Relaxed structures from a DFT study of interstitial O near the interface of amorphous Al2O3 on amorphous InGaZnO4

They can include metastable forms and reference structures, such as a clean host or a free molecule. Learned potentials proposed many of the starting structures, and made any amorphous part.

A periodic cell (Al52Ga20In20O158Zn20), relaxed in r2SCAN:
270
Lattice="11 0 0 0 11 0 0 0 25.6374" pbc="T T T"
O 7.6 9.534 0.224
In 2.648 4.003 0.469
O 5.756 7.214 0.516
Zn 3.577 0.603 0.623
Zn 6.814 0.222 0.716
O 10.955 10.635 0.725
Ga 7.997 3.384 0.775
Ga 5.95 5.385 1.016
O 1.494 7.876 0.976
O 6.056 3.199 1.145
O 8.086 5.169 1.148
In 3.693 7.529 1.069
In 9.421 9.245 1.117
O 3.986 5.382 1.242
In 0.11 6.388 1.489
O 3.345 9.875 1.495
Zn 1.449 9.769 1.606
O 3.39 2.28 1.671
Zn 0.03 3.025 1.715
O 9.218 2.541 1.825
O 1.025 4.593 2.169
O 5.7 0.322 2.329
O 0.883 1.407 2.385
Ga 5.465 2.152 2.546
O 9.594 7.54 2.542
O 8.817 10.696 2.576
O 6.247 5.724 2.963
Zn 8.281 5.801 3.038
Ga 10.459 0.43 3.057
O 4.257 7.805 3.065
Ga 2.516 1.945 3.316
O 0.407 9.758 3.436
In 4.241 9.958 3.444
O 0.971 6.793 3.59
O 6.989 2.127 3.746
Zn 8.754 2.818 3.726
O 4.458 2.778 3.955
Zn 4.917 4.736 3.98
Ga 1.346 4.949 4.038
Ga 10.663 8.096 4.01
O 2.925 0.404 4.214
Zn 2.825 7.217 4.242
In 7.37 10.992 4.17
O 9.279 4.574 4.256
O 1.657 3.117 4.446
In 5.989 7.405 4.358
O 5.992 9.469 4.448
O 10.044 1.482 4.573
O 3.16 5.332 4.595
O 7.916 6.952 5.029
Zn 1.578 10.222 5.01
O 2.923 8.864 5.156
Ga 5.678 2.466 5.455
O 6.149 4.282 5.546
O 8.729 10.067 5.529
Zn 0.104 2.983 5.696
O 10.648 8.153 5.798
O 0.814 4.982 5.913
O 6.634 0.989 5.973
In 8.238 5.047 5.997
O 5.052 6.887 6.172
In 2.784 4.043 6.362
In 9.756 0.555 6.521
O 4.145 2.34 6.618
In 8.65 8.27 6.649
O 0.821 10.771 6.73
Zn 0.269 6.577 6.807
In 3.837 8.326 6.967
Zn 2.729 0.959 7.098
O 9.714 2.656 7.066
O 1.475 2.553 7.19
O 4.135 10.431 7.324
Zn 5.619 5.413 7.382
O 9.382 6.335 7.423
O 1.722 7.719 7.645
In 6.334 10.864 7.671
O 7.405 4.456 7.821
O 7.014 8.852 7.833
Ga 0.807 9.339 7.92
O 3.968 4.536 8.021
O 8.421 0.428 8.166
In 8.067 2.57 8.515
Ga 4.402 2.743 8.55
O 10.103 9.061 8.63
O 6.065 1.894 8.669
In 0.238 3.063 8.83
O 3.305 1.202 9.143
Zn 8.51 5.524 9.058
O 4.166 8.365 9.073
Ga 3.86 10.267 9.234
O 5.911 6.143 9.274
O 1.936 9.801 9.374
O 10.93 1.129 9.569
Zn 2.258 7.651 9.616
O 9.414 3.814 9.657
In 6.28 8.176 9.68
O 5.672 10.419 9.838
O 1.729 3.894 10
In 9.344 10.92 9.998
Ga 9.989 7.901 10.141
Zn 1.627 0.546 10.164
O 8.319 7.079 10.242
O 4.561 3.434 10.375
Ga 4.704 5.298 10.358
O 0.499 6.934 10.38
Zn 6.096 1.292 10.572
O 8.056 1.488 10.613
O 3.213 6.43 10.78
Ga 2.91 2.995 11.189
O 9.793 9.372 11.31
In 1.277 5.348 11.58
O 2.205 1.402 11.747
In 9.196 2.828 11.711
O 3.403 9.364 11.86
O 5.464 5.931 12.024
Zn 7.546 6.264 11.977
Ga 4.248 7.517 11.996
O 5.919 8.491 11.956
O 10.98 3.692 12.148
O 5.234 1.24 12.267
O 8.164 4.526 12.409
Zn 5.032 10.338 12.388
O 2.891 4.242 12.515
O 10.179 1.126 12.822
Ga 1.004 1.282 13.126
Ga 9.839 8.906 13.099
O 8.335 7.733 13.206
O 0.595 8.25 13.421
Ga 2.321 9.124 13.36
Zn 4.382 4.901 13.454
O 3.304 7.335 13.532
Ga 5.962 2.047 13.712
O 0.655 5.571 13.654
O 7.822 2.187 13.803
Ga 6.729 8.432 13.764
Al 0.042 3.97 13.891
O 5.911 3.851 14.031
O 1.554 10.752 13.975
Al 7.802 4.054 14.07
O 6.293 10.19 14.052
O 1.07 2.627 14.36
O 9.54 9.912 14.581
Al 0.713 6.949 14.652
In 9.338 1.043 14.811
O 9.531 3.845 14.838
O 7.516 5.562 15.045
O 3.15 9.218 15.125
O 5.792 7.598 15.218
Al 3.7 7.497 15.349
O 5.361 1.442 15.396
O 4.191 5.686 15.378
O 10.261 7.2 15.597
Al 1.99 10.414 15.723
Al 6.226 10.916 15.663
O 2.03 6.749 15.755
O 3.118 3.401 15.896
Al 5.89 5.657 15.851
Al 9.881 8.942 16.033
Al 1.443 2.525 16.13
Al 8.701 6.455 16.055
O 7.873 0.25 16.228
Al 2.549 5.061 16.166
O 2.274 0.997 16.337
O 8.249 8.215 16.348
O 10.592 1.863 16.428
O 0.758 4.256 16.445
O 0.495 9.63 16.42
Al 4.634 2.728 16.46
Al 9.893 3.552 16.683
O 5.8 4.066 16.811
O 5.57 9.739 16.775
Al 6.565 8.216 16.911
O 8.137 2.737 17.171
O 8.967 5.102 17.195
O 4.036 7.66 17.311
O 6.711 6.379 17.37
Al 7.362 4.234 17.621
O 2.746 10.128 17.683
Al 7.942 1.101 17.78
O 2.665 5.237 17.934
Al 4.245 9.317 17.857
O 4.31 1.873 17.955
Al 1.027 9.531 18.14
Al 2.65 1.011 18.188
O 1.569 2.523 18.158
Al 2.882 6.889 18.439
Al 1.17 4.319 18.483
O 10.302 3.45 18.559
O 1.455 7.893 18.609
O 10.249 9.036 18.627
O 6.527 0.502 18.658
Al 10.924 1.771 18.737
O 6.861 8.516 18.677
O 9.372 0.774 18.762
O 0.891 0.175 18.877
O 0.116 5.714 18.852
Al 7.263 6.824 19.106
O 7.581 4.559 19.339
Al 9.493 4.991 19.254
Al 10.742 7.383 19.286
O 8.974 6.772 19.388
Al 5.116 1.403 19.481
O 4.632 9.362 19.588
Al 9.528 10.268 19.677
Al 6.416 9.904 19.795
O 3.358 0.78 19.925
O 3.58 6.747 20.07
O 1.847 4.295 20.31
O 6.05 6.276 20.255
O 5.975 2.717 20.424
O 8.035 10.188 20.521
O 0.438 1.874 20.561
Al 6.21 4.519 20.675
Al 1.013 0.156 20.753
O 2.035 9.677 20.78
O 5.603 0.267 20.908
O 9.856 4.698 21.036
Al 2.992 5.426 21.049
O 0.169 7.402 21.013
Al 3.776 10.279 20.967
Al 5.037 7.512 21.07
O 10.475 10.317 21.127
Al 1.33 3.048 21.45
O 6.348 8.703 21.44
O 4.405 4.491 21.594
Al 1.725 8.143 21.728
Al 6.589 1.557 21.761
Al 0.189 5.759 21.846
O 3.698 8.485 21.974
O 8.248 2.199 22.106
Al 7.682 9.607 22.138
Al 8.794 3.934 22.2
O 7.238 4.78 22.182
O 1.982 6.342 22.188
O 2.71 2.358 22.367
O 1.099 0.268 22.586
O 0.739 4.113 22.699
Al 4.138 3.262 22.821
O 3.911 10.923 22.812
O 5.226 6.688 22.883
Al 10.695 10.123 22.896
O 7.046 0.063 23.029
O 5.625 2.33 23.079
O 9.13 9.053 23.052
Al 2.523 0.846 23.294
O 10.181 6.025 23.334
O 0.841 8.655 23.358
Al 6.574 5.754 23.51
Al 4.252 7.979 23.549
Al 5.409 10.87 23.738
Al 8.755 1.788 23.788
O 9.385 3.535 23.88
Al 9.359 7.467 23.871
O 10.06 0.616 24.064
O 7.624 7.109 24.14
Al 10.969 4.362 24.246
O 5.412 9.148 24.263
O 3.941 3.346 24.591
O 3.023 7.586 24.673
O 6.277 4.607 24.808
Al 1.214 7.537 24.785
Al 5.715 2.769 24.912
O 2.101 0.747 24.977
O 7.588 2.015 25.143
Al 6.671 8.256 25.146
O 5.253 0.867 25.214
O 0.956 5.597 25.225
Al 0.381 1.02 25.28
O 0.525 2.899 25.392
O 10.242 7.758 25.397

A periodic cell (Al104Ga40In40O317Zn40, charge +2), relaxed in HSE06:
541
Lattice="11 11 0 -11 11 0 0 0 25.6374" pbc="T T T"
O -3.424 9.399 0.137
O 7.587 9.396 0.24
O 0.298 9.924 0.177
O 0.282 20.93 0.229
Ga -2.668 3.722 0.281
In 2.654 14.975 0.398
In 2.575 3.963 0.482
O 5.711 7.128 0.579
Zn 6.849 11.145 0.637
Zn 3.447 11.624 0.649
O -5.257 7.163 0.65
Zn -4.276 10.975 0.75
Zn -7.48 11.597 0.682
O -1.832 16.246 0.833
In 3.61 7.474 1.019
In -7.344 7.579 1.04
In -1.572 9.04 0.965
O -2.016 5.3 1.064
O 1.413 7.677 1.068
O -5.119 14.218 1.11
Ga 5.681 16.275 1.075
In -1.582 20.07 1.098
O 3.879 5.365 1.246
In -0.044 6.115 1.153
O 5.72 14.187 1.167
O -1.944 14.841 1.233
Ga -5.232 16.303 1.154
O 1.517 18.847 1.166
O 3.827 16.426 1.267
O -2.948 16.891 1.318
Zn 0.035 14.005 1.425
In 0.238 17.271 1.413
O 3.327 9.876 1.52
O -0.086 12.108 1.5
O -1.907 2.659 1.607
Zn 0.002 2.875 1.616
O -7.607 9.856 1.578
O 0.417 0.943 1.732
O -7.921 13.25 1.653
O 2.816 13.269 1.654
Zn 1.478 9.578 1.754
Zn -9.5 9.791 1.825
O 0.928 4.46 2.194
O 5.817 11.273 2.334
O -2.245 10.431 2.422
O -5.244 11.312 2.379
O 0.741 15.475 2.374
O -1.343 7.511 2.474
O 8.825 10.535 2.525
Ga 5.836 13.096 2.576
Ga -5.046 13.154 2.561
O -1.236 18.526 2.59
O -4.631 5.525 2.859
Zn -2.561 5.783 2.916
O 4.228 7.766 3.028
Ga -0.703 11.246 2.972
O -4.788 16.618 3.017
O -6.683 7.716 3.063
Ga 10.379 11.306 3.097
Zn -2.652 17.024 3.276
O 0.405 9.737 3.394
In 4.246 9.926 3.406
O -3.452 12.919 3.412
Zn -2.143 2.853 3.51
In -6.734 9.889 3.492
Ga -8.088 13.059 3.454
Ga 2.797 13.085 3.48
O 0.457 20.768 3.521
O 1.039 6.718 3.668
O 1.102 17.732 3.688
O 7.181 13.037 3.812
Ga -0.271 7.989 3.901
O -6.276 13.647 3.884
O 4.584 13.647 3.87
Ga 1.352 4.881 3.971
Zn 4.989 15.659 3.998
Ga -0.17 19.04 4.013
In -3.626 10.87 4.058
In 7.357 10.899 4.14
O -8.066 11.381 4.13
O 2.849 11.369 4.054
Zn -6.046 15.671 4.107
Ga 1.327 15.877 4.083
Zn 2.833 7.165 4.229
Zn -2.036 13.83 4.169
O -1.703 4.543 4.255
In -4.982 7.318 4.273
In 5.901 7.36 4.338
O -1.705 15.659 4.328
Zn 2.929 18.114 4.265
O 1.71 3.03 4.412
O -4.98 9.375 4.43
O 5.97 9.405 4.418
O -0.741 12.34 4.424
O -0.855 1.477 4.488
O 3.184 5.234 4.614
O 1.662 14.029 4.557
O 3.21 16.188 4.598
O -3.111 6.878 4.982
Zn 1.574 10.221 4.988
O -8.033 8.839 5.122
O 2.931 8.861 5.119
Zn -9.349 10.242 5.058
O -3.177 17.926 5.058
O -2.306 10.072 5.478
O 8.731 10.092 5.52
Ga 5.62 13.391 5.543
Ga -5.424 13.413 5.63
O -4.793 15.141 5.581
O 6.132 15.177 5.553
Zn 0.103 2.996 5.677
O -0.39 8.162 5.694
O -4.434 11.928 5.81
O -0.369 19.151 5.791
O 0.81 4.947 5.872
O 6.504 11.868 5.93
Zn 0.14 14.085 5.919
In -2.757 4.983 5.951
O 0.874 15.992 5.977
O -5.945 6.852 6.12
In -2.768 16.012 6.069
O 5.012 6.861 6.181
In 2.719 4.095 6.426
In -1.234 11.551 6.378
In 2.788 15.07 6.442
In -2.374 8.226 6.521
In 9.758 11.576 6.483
O -1.662 13.7 6.54
O -6.974 13.332 6.616
O 4.046 13.323 6.621
In -2.355 19.266 6.606
Zn 0.256 6.598 6.697
O -10.158 10.787 6.747
O 0.828 10.795 6.725
Zn 0.275 17.607 6.818
In -7.108 8.333 6.926
In 3.814 8.348 6.934
O -1.333 2.631 7.001
O 1.421 2.599 7.228
Zn -8.364 11.977 7.181
Zn 2.645 11.975 7.201
O -1.623 6.342 7.346
O -6.822 10.435 7.272
O 4.118 10.432 7.316
Zn -5.36 5.422 7.391
O 1.384 13.633 7.381
O -1.618 17.349 7.404
Zn -5.397 16.48 7.483
O 1.696 7.744 7.615
In -4.606 10.854 7.582
O 1.751 18.742 7.631
In 6.354 10.835 7.678
O -3.576 4.466 7.786
O 7.052 8.836 7.843
O -3.923 8.865 7.789
Ga 0.813 9.365 7.936
O -3.622 15.517 7.893
Ga 0.833 20.349 7.939
O 3.978 4.512 8.01
O 4.014 15.505 8.05
O 8.432 11.436 8.146
O -2.494 11.499 8.073
In -2.9 13.596 8.417
In 8.074 13.578 8.499
O -4.914 12.91 8.565
O 6.075 12.899 8.647
Ga -6.597 13.747 8.58
Ga 4.41 13.732 8.611
O -0.864 9.119 8.683
O -0.851 20.08 8.666
In 0.231 3.057 8.881
Zn -2.449 5.551 9.003
O -6.786 8.37 9.021
O 4.172 8.357 9.03
O -7.668 12.197 9.131
Zn -2.423 16.545 9.067
Ga 3.88 10.25 9.199
Ga -7.083 10.27 9.161
O 3.317 12.204 9.164
In 0.383 14.08 9.17
O -5.066 6.162 9.271
O 5.888 6.166 9.355
O -8.998 9.813 9.353
O 1.968 9.805 9.368
O -1.524 14.777 9.523
O -0.025 1.111 9.573
O -1.586 3.811 9.628
Zn 2.262 7.626 9.588
In -4.684 8.19 9.638
Zn 2.296 18.65 9.595
In 6.271 8.185 9.683
O -5.264 10.422 9.733
O 0.007 12.117 9.66
O 5.687 10.41 9.797
In -1.614 10.924 9.93
O 1.705 3.923 10.023
In 9.372 10.929 9.973
O 1.879 14.991 10.124
O -2.656 7.091 10.222
Ga -0.999 7.94 10.178
Zn -9.331 11.517 10.199
Ga -0.981 18.921 10.172
Zn 1.699 11.483 10.272
O -2.639 18.072 10.26
Ga 4.705 5.308 10.447
O 0.502 6.958 10.405
O -6.459 14.447 10.385
O 4.608 14.457 10.424
Ga 4.745 16.325 10.377
O 0.532 17.95 10.404
Zn -4.843 12.246 10.508
O -2.897 12.499 10.533
Zn 6.142 12.254 10.572
O 8.088 12.497 10.587
O 3.217 6.455 10.795
O 3.256 17.46 10.781
Ga 2.881 3.031 11.203
O -1.24 9.412 11.331
Ga 3.004 14.034 11.318
O -1.228 20.395 11.319
In 1.244 5.372 11.611
In -1.828 2.84 11.734
In 1.329 16.413 11.656
O -8.81 12.437 11.759
O 2.21 12.464 11.794
In -1.86 13.78 11.778
O -5.09 8.529 11.938
O -7.614 9.379 11.881
O 3.364 9.39 11.89
O -5.514 5.971 12.033
Zn -3.425 6.285 11.974
Ga 4.22 7.543 12.018
Ga -6.742 7.556 11.997
O 5.88 8.512 11.956
Zn -3.449 17.275 11.99
O 5.447 5.955 12.087
O -0.076 14.721 12.104
O -0.064 3.735 12.168
O -5.708 12.227 12.209
O 5.243 12.25 12.256
O -2.863 4.527 12.409
Zn -6.001 10.353 12.427
O -2.875 15.509 12.396
O 2.873 4.285 12.51
Zn 4.97 10.361 12.452
O 2.9 15.29 12.612
O -0.852 1.15 12.829
O -0.835 12.145 12.861
Ga 0.97 1.291 13.124
Ga -1.199 8.942 13.128
Ga -1.202 19.924 13.108
O -2.694 7.763 13.207
Ga 0.987 12.303 13.152
O -2.711 18.76 13.21
Ga -8.719 9.112 13.353
Ga 2.276 9.115 13.378
O 0.549 19.251 13.428
Zn 4.361 4.904 13.483
O 3.26 7.36 13.543
O 0.545 8.266 13.454
Zn 4.42 15.971 13.471
O 3.284 18.338 13.516
O 0.626 5.593 13.68
Ga -5.044 13.034 13.683
Ga 5.945 13.057 13.719
O 0.592 16.584 13.655
Ga -4.299 8.443 13.768
Ga 6.682 8.442 13.771
O -3.185 13.188 13.772
O 7.798 13.196 13.799
Al 0.007 3.992 13.92
O -9.49 10.745 13.946
Al -0.023 14.98 13.865
O 1.534 10.763 13.966
O -5.112 14.829 14.023
O 5.902 14.857 14.036
Al -3.227 4.072 14.074
O -4.749 10.192 14.071
O 6.232 10.19 14.078
Al -3.242 15.067 14.07
O 1.027 2.632 14.348
O 1.02 13.662 14.357
O -1.507 9.922 14.626
O 9.485 9.925 14.588
Al 0.654 6.967 14.687
Al 0.648 17.957 14.664
O -1.517 3.86 14.843
In -1.697 12.042 14.829
In 9.293 12.049 14.807
O -1.521 14.868 14.832
O -3.518 5.584 15.049
O -3.533 16.576 15.046
O -7.905 9.216 15.112
O 3.113 9.23 15.136
O -5.248 7.612 15.212
O 5.75 7.611 15.23
Al -7.34 7.501 15.333
O 4.144 5.698 15.372
Al 3.652 7.507 15.354
O -5.673 12.448 15.36
O 5.315 12.452 15.387
O 4.154 16.699 15.38
O -0.791 7.219 15.64
O -0.803 18.215 15.6
Al -9.068 10.414 15.69
Al 1.959 10.436 15.707
Al -4.819 10.926 15.672
Al 6.172 10.927 15.681
O 1.986 17.748 15.739
Al -5.147 5.667 15.848
O 1.987 6.758 15.776
O 3.078 3.401 15.853
O 3.073 14.402 15.881
Al -5.159 16.687 15.851
Al -1.176 19.953 16.038
Al 1.397 2.527 16.112
Al 2.488 5.047 16.136
Al -2.357 6.476 16.085
Al -1.162 8.956 16.096
Al 1.391 13.541 16.129
Al 2.496 16.052 16.131
Al -2.359 17.473 16.07
O -3.183 11.294 16.23
O 7.816 11.28 16.227
O -8.781 11.991 16.304
O 2.238 12.014 16.326
O -0.473 1.864 16.411
O 0.708 4.256 16.385
O -2.809 8.233 16.375
O 8.197 8.232 16.37
O 0.474 9.656 16.392
O -0.47 12.881 16.416
Al -6.4 13.748 16.409
Al 4.591 13.746 16.448
O 0.699 15.266 16.433
O 0.444 20.636 16.395
Al -1.157 3.558 16.674
Al -1.146 14.578 16.683
O 5.529 9.748 16.805
O -5.468 9.75 16.796
O -5.247 15.087 16.789
O 5.757 15.077 16.792
Al -4.492 8.207 16.925
Al 6.519 8.222 16.934
O -2.086 5.106 17.205
O -2.92 13.779 17.208
O 8.08 13.759 17.22
O -2.073 16.124 17.205
O -7.029 7.673 17.278
O 3.971 7.667 17.306
O -4.345 6.383 17.363
O -4.333 17.389 17.368
Al -3.705 4.259 17.628
Al -3.698 15.285 17.615
O -8.299 10.135 17.671
O 2.721 10.161 17.698
Al -6.816 9.316 17.831
Al -3.097 12.138 17.776
Al 7.899 12.114 17.783
O 2.598 5.209 17.9
Al 4.191 9.313 17.858
O -6.728 12.876 17.892
O 2.598 16.23 17.888
O 4.294 12.907 17.955
O 1.527 2.518 18.105
Al 0.981 9.566 18.102
Al -8.396 12.013 18.141
O 1.521 13.527 18.127
Al 0.958 20.543 18.107
Al 2.63 12.041 18.17
Al 2.744 6.88 18.345
Al 2.766 17.888 18.339
O -0.718 3.46 18.518
Al 1.113 4.303 18.48
O -0.826 9.057 18.529
Al 1.134 15.318 18.491
O 1.373 7.932 18.568
O -0.739 14.468 18.557
O 1.378 18.914 18.581
O -0.811 20.05 18.609
Al -0.119 1.765 18.696
O -4.268 8.471 18.709
O 6.762 8.497 18.712
O -4.513 11.513 18.653
O 6.489 11.508 18.672
Al -0.11 12.786 18.735
O 0.087 5.729 18.821
O -1.677 11.798 18.76
O 9.327 11.769 18.752
O -10.142 11.164 18.858
O 0.847 11.178 18.867
O 0.094 16.717 18.912
Al -3.795 6.756 19.131
Al -3.792 17.787 19.133
Al -1.546 5.014 19.207
O -3.536 4.695 19.329
O -2.066 6.803 19.337
Al -0.312 7.4 19.255
O -3.542 15.682 19.33
Al -1.545 16.016 19.261
Al -0.309 18.402 19.302
Al -5.932 12.438 19.416
O -2.069 17.791 19.373
Al 5.111 12.465 19.494
O -6.443 9.334 19.611
O 4.562 9.322 19.635
Al -1.51 10.271 19.627
Al 9.473 10.27 19.674
Al -4.613 9.939 19.772
Al 6.386 9.943 19.811
O -7.642 11.8 19.868
O 3.341 11.832 19.904
O 3.523 17.742 19.924
O 3.443 6.754 19.968
O 1.806 4.254 20.294
O 5.926 6.368 20.293
O 1.896 15.248 20.266
O -5.017 6.356 20.358
O -5.115 13.788 20.363
O 0.415 1.865 20.479
O -2.996 10.125 20.487
O 7.991 10.161 20.538
O 0.437 12.886 20.523
O 5.992 13.757 20.461
Al -6.128 7.736 20.706
Al 4.851 7.745 20.739
Al -10.06 11.157 20.743
Al 0.974 11.162 20.739
Al -4.922 15.609 20.686
O -8.975 9.715 20.848
O 2.051 9.711 20.829
Al 6.173 15.584 20.77
O -1.223 4.673 20.934
O -5.413 11.312 20.892
O 5.565 11.31 20.911
Al 2.917 5.441 21.006
O 0.124 7.41 20.978
Al -7.28 10.366 20.956
Al 3.743 10.406 20.972
O -1.261 15.697 21.036
Al 2.986 16.449 20.986
O 0.103 18.431 21.024
O -0.559 10.318 21.062
O -0.583 21.334 21.116
Al 1.279 2.999 21.421
O -4.792 8.741 21.432
Al 1.364 14.025 21.423
O 6.226 8.735 21.454
O 4.344 4.537 21.591
O 4.398 15.541 21.606
Al 1.686 8.111 21.733
Al -4.547 12.685 21.674
Al 0.083 5.723 21.788
Al 6.614 12.619 21.806
Al 0.156 16.751 21.839
Al 1.645 19.149 21.773
O -7.337 8.317 21.966
O 3.631 8.286 21.987
Al -3.37 9.479 22.075
O -2.85 13.117 22.141
O 1.94 17.325 22.096
O 1.851 6.247 22.151
Al 7.605 9.576 22.158
O 8.27 13.303 22.24
Al -2.297 14.872 22.174
O -3.865 15.738 22.172
O -3.805 4.797 22.298
Al -2.118 4.142 22.373
O -8.33 13.41 22.42
O 2.731 13.386 22.417
O 0.457 3.945 22.627
O -10.009 11.409 22.554
O 1.002 11.355 22.558
O 0.656 15.068 22.607
Al -0.365 10.109 22.821
O -7.142 10.915 22.75
O 3.848 10.89 22.796
Al 4.163 14.307 22.85
O -1.916 8.945 22.917
Al -6.902 14.325 22.856
Al -0.406 21.213 22.897
O 7.017 11.081 23.027
O -1.934 20.039 23.042
O -1.172 5.854 23.096
O -3.943 10.939 23.081
O -5.449 13.3 23.081
O 5.62 13.338 23.121
O 0.784 8.757 23.242
Al -8.542 11.842 23.287
Al 2.452 11.847 23.294
O -0.718 17.038 23.348
O 0.744 19.822 23.301
O 5.095 6.486 23.473
O -5.945 6.439 23.606
Al -6.867 7.881 23.587
Al 4.194 7.936 23.598
Al -2.636 12.101 23.637
Al -4.4 16.721 23.567
Al -4.422 5.688 23.696
Al -1.694 7.37 23.74
Al -5.67 10.775 23.717
Al 5.357 10.823 23.729
Al -1.577 18.449 23.836
Al 8.666 12.671 23.863
O -1.767 14.779 23.874
O -1.11 11.344 24.057
O -3.317 18.042 24.142
O -1.695 3.499 24.192
O -3.396 7.083 24.155
O -5.654 9.084 24.238
O 5.443 9.105 24.222
O 9.982 11.513 24.187
Al -0.014 15.253 24.2
Al 0.087 3.924 24.311
O -7.019 14.391 24.625
O 4.071 14.454 24.618
O 2.88 8.054 24.74
O 2.837 19.023 24.737
O -4.415 15.48 24.873
Al 1.074 8.362 24.974
O -8.852 11.558 24.957
O 2.044 11.737 24.962
Al -5.399 13.609 24.983
Al 5.716 13.616 25.01
Al 1.068 19.422 25.036
O -4.316 4.561 25.112
Al -4.441 8.134 25.12
Al 6.629 8.127 25.138
O -3.472 12.817 25.051
O 0.236 13.671 25.135
O 0.994 5.117 25.216
O -0.716 7.633 25.199
O -5.797 11.764 25.215
O 5.156 11.791 25.227
O 7.484 12.928 25.19
O 0.56 2.567 25.333
Al 0.273 11.827 25.334
Ga -2.872 14.537 25.294
O 1.009 16.125 25.4
O -0.7 18.661 25.387
Al 0.425 0.745 25.472
